DFT results

Sn6SSe5 (C2/m) by DFT-r2SCAN => cell parameter a 7.323 Å, b-axis lattice constant 12.72 Å, c-axis length 7.332 Å, ρ 5.879 g/cm³, nearest-neighbor distance averaged over all atoms 2.957 Å, cell angle beta (conventional cell) 109.5 deg
Zr8C4O (P-4m2), V_C^{0} defect (site 3 of 3), 26-atom cell, chemical potentials of the pure elements by DFT-HSE06 (remark: doubtful: it includes the strain energy of another functional's geometry) => formation enthalpy 2.7 eV
Au2Nb (P6/mmm), Sc_Nb defect, 1 of 9 replaced by DFT-r2SCAN => mean density of states in a window of roughly ±0.4 eV centred on EF 0.324 states/eV per atom
Mg2SrF6 (P-31m) by PET-MAD-S 1.6+D3(BJ) (machine-learned potential) => E_form -4.0 eV per atom
Cd2ZnSe3 (P3m1), (11-20) surface, 10.5 Å film by DFT-HSE06 => nearest-neighbor distance averaged over all atoms 2.527 Å, height difference between the highest and lowest nuclei in the film 9.049 Å, min. internuclear distance 2.397 Å
AlCu2Zr5 (I4/mmm), (100) facet, 4.3 Å thick layer by DFT-r2SCAN => mean density of states in a window of roughly ±0.2 eV centred on EF 1.073 states/eV per atom
huntite Mg3CaC4O12, Se_O defect (site 2 of 3), 1 of 24 replaced by DFT (LDA) (remark: doubtful: it includes the strain energy of another functional's geometry) => energy of substitution 6.1 eV
PdCrP (P-62m), (10-10) facet, 21.9 Å thick layer by DFT-r2SCAN => magnetic moment per atom 1.1 Bohr magnetons per atom
W3Si4 (I4/mmm), (100) facet, 7.9 Å thick layer by DFT-HSE06 => work function Φ 4.6 eV
BaSrPt (P3m1) by r2SCAN-L (remark: doubtful: it includes the strain energy of another functional's geometry) => E_form -0.7 eV per atom
Ga4Ti2Tb (I4/mmm) by DFT-PBEsol => calculated band gap 0.0 eV
ZrCo4Pd (F-43m), Mn substituting for Co, 1 in 16 by DFT-HSE06 => mean density of states in a window of roughly ±0.4 eV centred on EF 0.356 states/eV per atom, spin polarization near the Fermi level 7.09 %, net spin magnetisation per cell 31.86 μB, largest atomic spin magnetic moment 3.881 μB